At the r2SCAN+rVV10 level, trigonal bismuth tin telluride (BiSnTe4) [P-3m1, No. 164] shows a plasmonic quality −ε1/ε2 at 300 nm of 1.03. According to r2SCAN+rVV10, AgAuTe4 [P2/c] has a plasmonic quality −ε1/ε2 at 300 nm of 0.15.